Calculated properties

## TaNbW₂Co₈ in P3m1
hybrid DFT (HSE06) results
volume per atom: 11.9 Å3/atom

## FeGaSn in Pmmm
DFT (LDA) results
remark: not the ground state; doubtful
volume per atom: 16.2 Å3/atom